Task: estimate the LDA result for the Mo3 Rb1 Se3 (0001) surface (P6<sub>3</sub>/m) (8.9 Å film) (remark: doubtful: it includes the strain energy of another functional's geometry).
Answer: surface energy per unit area 1.04 J/m^2

Q: What does PBEsol give for the Al1 La1 Zn1 (110) surface (C2/m) (7.9 Å film)?
A: The surface energy per unit area is 1.43 J/m^2.

Task: estimate the PBEsol result for the Ca2 In2 N1 Sr2 (110) surface (I4<sub>1</sub>/amd) (3.6 Å film).
Answer: surface energy per unit area 0.64 J/m^2

Task: estimate the HSE06 result for the Mg2 Pd3 Sb1 (11-20) surface (P-3m1) (9.1 Å film) (remark: doubtful: it includes the strain energy of another functional's geometry).
Answer: surface energy per unit area 0.87 J/m^2

Q: What does PBEsol give for the Ge1 Ni6 Te2 (100) surface (I4mm) (7.4 Å film)?
A: The surface energy per unit area is 1.24 J/m^2.

Q: What does HSE06 give for the Al2 O7 Si2 (010) surface (C2/m) (12.2 Å film)?
A: The surface energy per unit area is 1.21 J/m^2.

Q: What does r2SCAN+D3(BJ)-ATM give for the Mg2 Se2 Te3 Zn3 (11-20) surface (R3m) (4.3 Å film) (remark: doubtful: it includes the strain energy of another functional's geometry)?
A: The surface energy per unit area is 0.37 J/m^2.

Task: estimate the PBEsol result for the Cd1 O3 Sn1 (010) surface (P2<sub>1</sub>/m) (8.1 Å film).
Answer: surface energy per unit area 1.15 J/m^2

Q: What does r2SCAN+SOC give for the (100) surface of LaPdAuSn2 (P4/nmm) (9.2 Å film) (remark: doubtful: it includes the strain energy of another functional's geometry)?
A: The surface energy per unit area is 0.96 J/m^2.

Task: estimate the PET-OMAD-S (machine-learned potential) result for the Cd1 Mg2 Se4 Zn1 (11-20) surface (P3m1) (10.4 Å film).
Answer: surface energy per unit area 0.36 J/m^2

Task: estimate the HSE06 result for the (11-20) surface of CsScS2 (P63/mmc) (7.7 Å film).
Answer: surface energy per unit area 0.34 J/m^2

Q: What does PET-OMat-S (machine-learned potential) give for the Br3 K2 Tl1 (010) surface (Immm) (13.1 Å film)?
A: The surface energy per unit area is 0.08 J/m^2.

Task: estimate the PBEsol result for the Ba1 P1 Ru1 (101) surface (P4/nmm) (3.7 Å film).
Answer: surface energy per unit area 1.04 J/m^2

Q: What does PET-OMat-S (machine-learned potential) give for the C1 Ni6 Zn2 (111) surface (Fm-3m) (8.3 Å film)?
A: The surface energy per unit area is 1.76 J/m^2.

Task: estimate the r2SCAN+D3(BJ) result for the Ir1 Sr1 Zn2 (10-10) surface (P6<sub>3</sub>/mmc) (11.2 Å film) (remark: doubtful: it includes the strain energy of another functional's geometry).
Answer: surface energy per unit area 1.29 J/m^2

Q: What does TM give for the Ag1 Au1 Pd1 Sn1 (11-20) surface (P3m1) (9.2 Å film) (remark: doubtful: it includes the strain energy of another functional's geometry)?
A: The surface energy per unit area is 1.03 J/m^2.

Task: estimate the PBEsol result for the Al2 Co1 Ru2 (001) surface (I4/mmm) (7.0 Å film).
Answer: surface energy per unit area 1.45 J/m^2

Task: estimate the PBEsol result for the Ge2 Mn2 Zr1 (100) surface (I4/mmm) (5.6 Å film).
Answer: surface energy per unit area 2.28 J/m^2

Task: estimate the r2SCAN+SOC result for the Cu1 Hf2 Pd1 (110) surface (P4/mmm) (6.9 Å film) (remark: doubtful: it includes the strain energy of another functional's geometry).
Answer: surface energy per unit area 1.83 J/m^2

Task: estimate the PBEsol result for the (11-20) surface of MgAgCl3 (R-3) (13.0 Å film).
Answer: surface energy per unit area 0.23 J/m^2

Task: estimate the PBEsol result for the Rh1 Ru2 (0001) surface (P-3m1) (12.8 Å film).
Answer: surface energy per unit area 2.29 J/m^2

Q: What does r2SCAN give for the (010) surface of InGa2P2Sb (Imm2) (6.2 Å film)?
A: The surface energy per unit area is 0.71 J/m^2.

Q: What does EAM (force field) give for the Co2 Ni3 Pt1 (0001) surface (R-3m) (18.5 Å film)?
A: The surface energy per unit area is 2.32 J/m^2.

Task: estimate the PET-OMAD-S (machine-learned potential) result for the Ti1 W8 (110) surface (I4/mmm) (13.4 Å film).
Answer: surface energy per unit area 3.48 J/m^2